formula & symmetry & case & method & remark & result \\
\hline
hexagonal Hf$_{3}$O & P6$_{3}$22 & - & PBEsol & - & density of electronic states g(E) within roughly 0.4 eV on either side of the Fermi level 0.557 states/eV per atom \\
Sc3Hf3MnTeSe & P-6 & - & r²SCAN+rVV10 & - & density of electronic states g(E) within roughly 0.4 eV on either side of the Fermi level 0.731 states/eV per atom; spin polarization near the Fermi level 3.07 %; maximum local spin moment 2.505 μ_B \\
tetragonal Ca$_{2}$Cu$_{3}$ZnGa$_{4}$ & P$\bar{4}$m2 & Sn incorporated on the Ga sublattice (SnGa) (site 3 of 3), substitution level 1/16 & HSE06 & doubtful: the cells may differ in a second way, such as a distortion that only some of them made, so their differences needn't come from the stated change & density of electronic states g(E) within roughly 0.4 eV on either side of the Fermi level 0.331 states/eV per atom \\
tetragonal Ti$_{2}$NbMn$_{3}$ & P4/mmm & neutral Nb vacancy (VNb), calculated in a cell of 24 atoms & PBEsol & - & density of electronic states g(E) within roughly 0.4 eV on either side of the Fermi level 1.054 states/eV per atom; spin polarization near the Fermi level -40.82 %; total spin magnetic moment of the cell 9.54 μ_B; maximum local spin moment 1.262 μ_B \\
orthorhombic YRhAuAg & Pmmm & - & HISS & doubtful & density of electronic states g(E) within roughly 0.4 eV on either side of the Fermi level 0.167 states/eV per atom \\
trigonal HfZrC & P3m1 & - & PBEsol & - & density of electronic states g(E) within roughly 0.4 eV on either side of the Fermi level 0.768 states/eV per atom \\
tetragonal Sc$_{3}$ZrSb$_{2}$ & P$\bar{4}$m2 & neutral Sb-on-Sc antisite (SbSc) (5-fold site), calculated in a cell of 24 atoms & PBEsol & - & density of electronic states g(E) within roughly 0.4 eV on either side of the Fermi level 0.883 states/eV per atom \\
cubic SrMoF$_{6}$ & Fm$\bar{3}$m & neutral Sr vacancy (VSr), calculated in a cell of 32 atoms & r²SCAN+rVV10 & doubtful: the average over energy may be far from the value at the Fermi level itself, and can even change the other way & density of electronic states g(E) within roughly 0.4 eV on either side of the Fermi level 0.393 states/eV per atom \\
tetragonal ZnAl$_{5}$S$_{8}$ & I$\bar{4}$m2 & neutral S vacancy (VS) (next to 3 Al and 1 Zn), calculated in a cell of 28 atoms & r²SCAN & - & density of electronic states g(E) within roughly 0.4 eV on either side of the Fermi level 0.160 states/eV per atom \\
trigonal CaCoTeO$_{6}$ & P312 & neutral O vacancy (VO), calculated in a cell of 27 atoms & PBEsol & - & density of electronic states g(E) within roughly 0.4 eV on either side of the Fermi level 0.465 states/eV per atom; spin polarization near the Fermi level -44.13 %; total spin magnetic moment of the cell 2.999 μ_B; maximum local spin moment 1.597 μ_B \\
cubic LaScAgGa & F$\bar{4}$3m & neutral Ag vacancy (VAg), calculated in a cell of 32 atoms & PBEsol & - & density of electronic states g(E) within roughly 0.4 eV on either side of the Fermi level 0.970 states/eV per atom \\
tetragonal MnGaGe & I4/mmm & neutral Ge vacancy (VGe), calculated in a cell of 30 atoms & r²SCAN+rVV10 & - & density of electronic states g(E) within roughly 0.4 eV on either side of the Fermi level 0.486 states/eV per atom; spin polarization near the Fermi level -23.77 %; total spin magnetic moment of the cell 31.43 μ_B; maximum local spin moment 3.398 μ_B \\
Li2CuAs & P-3m1 & - & r²SCAN & - & density of electronic states g(E) within roughly 0.4 eV on either side of the Fermi level 0.062 states/eV per atom \\
NbTe3 & - & sheet & MS-B86bl & - & density of electronic states g(E) within roughly 0.4 eV on either side of the Fermi level 0.446 states/eV per atom \\
Sc2HfZn6 & P6/mmm & - & r²SCAN+SOC & - & density of electronic states g(E) within roughly 0.4 eV on either side of the Fermi level 0.611 states/eV per atom \\
B2 TiRu & Pm$\bar{3}$m & Gd incorporated on the Ti sublattice (GdTi), substitution level 1/16 & r²SCAN & - & density of electronic states g(E) within roughly 0.4 eV on either side of the Fermi level 0.268 states/eV per atom; spin polarization near the Fermi level -2.97 %; total spin magnetic moment of the cell 7.128 μ_B; maximum local spin moment 6.805 μ_B \\
cubic NaReF$_{6}$ & Fm$\bar{3}$m & - & PBEsol & - & density of electronic states g(E) within roughly 0.4 eV on either side of the Fermi level 0.517 states/eV per atom; spin polarization near the Fermi level 99.91 %; maximum local spin moment 1.078 μ_B \\
orthorhombic Cd$_{3}$S$_{2}$Se & Immm & neutral S vacancy (VS), calculated in a cell of 30 atoms & PBEsol & - & density of electronic states g(E) within roughly 0.4 eV on either side of the Fermi level 0.127 states/eV per atom \\
cubic Pd$_{3}$Bi$_{2}$S$_{2}$ & I2$_{1}$3 & - & r²SCAN+rVV10 & - & density of electronic states g(E) within roughly 0.4 eV on either side of the Fermi level 0.255 states/eV per atom \\
orthorhombic V$_{3}$Cr$_{3}$Mn$_{2}$ & Pmmm & - & BLYP & - & density of electronic states g(E) within roughly 0.4 eV on either side of the Fermi level 0.660 states/eV per atom \\
cubic LaYRuPd & F$\bar{4}$3m & Co incorporated on the Ru sublattice (CoRu), substitution level 1/8 & r²SCAN+rVV10 & - & density of electronic states g(E) within roughly 0.4 eV on either side of the Fermi level 0.499 states/eV per atom \\
tetragonal Mg$_{6}$GaAl & P4/mmm & - & PBEsol & doubtful & density of electronic states g(E) within roughly 0.4 eV on either side of the Fermi level 0.379 states/eV per atom \\
V2RuIrRh8 & No. 12 & - & rev-vdW-DF2 & - & density of electronic states g(E) within roughly 0.4 eV on either side of the Fermi level 0.952 states/eV per atom \\
monoclinic Mo$_{2}$Re$_{2}$S$_{5}$Te$_{3}$ & Pm & As incorporated on the S sublattice (AsS) (site 4 of 5), substitution level 1/10 & MGGAC & - & density of electronic states g(E) within roughly 0.4 eV on either side of the Fermi level 0.386 states/eV per atom \\
MgY2Ag5 & I4/mmm & neutral Ag vacancy (next to 8 Ag, 4 Mg and 2 Y), 32-atom cell & HSE06 & - & density of electronic states g(E) within roughly 0.4 eV on either side of the Fermi level 0.448 states/eV per atom \\
trigonal La$_{7}$YCo$_{3}$ & P3 & - & LDA & - & density of electronic states g(E) within roughly 0.4 eV on either side of the Fermi level 1.113 states/eV per atom \\
TaW3Se8 & Imm2 & - & GFN1-xTB (tight binding) & - & density of electronic states g(E) within roughly 0.4 eV on either side of the Fermi level 0.443 states/eV per atom \\
tetragonal Zr$_{4}$IrGa & P4/mcc & neutral Zr vacancy (VZr), calculated in a cell of 24 atoms & HISS & - & density of electronic states g(E) within roughly 0.4 eV on either side of the Fermi level 0.813 states/eV per atom \\
tetragonal La$_{2}$Pt$_{4}$Ga$_{3}$Al & P$\bar{4}$m2 & neutral Pt-on-La antisite (PtLa), calculated in a cell of 30 atoms & HISS & - & density of electronic states g(E) within roughly 0.4 eV on either side of the Fermi level 0.480 states/eV per atom \\
cubic Mo$_{3}$Ir & Pm$\bar{3}$n & Cd incorporated on the Mo sublattice (CdMo), substitution level 1/24 & HISS & - & density of electronic states g(E) within roughly 0.4 eV on either side of the Fermi level 0.620 states/eV per atom \\
monoclinic HfTiSe$_{3}$Te & P2$_{1}$/m & neutral Te-on-Hf antisite (TeHf), calculated in a cell of 24 atoms & EV93 & - & density of electronic states g(E) within roughly 0.4 eV on either side of the Fermi level 0.347 states/eV per atom \\
orthorhombic Mg$_{4}$NiZn & Fmmm & Au incorporated on the Zn sublattice (AuZn), substitution level 1/4 & r²SCAN & - & density of electronic states g(E) within roughly 0.4 eV on either side of the Fermi level 0.388 states/eV per atom \\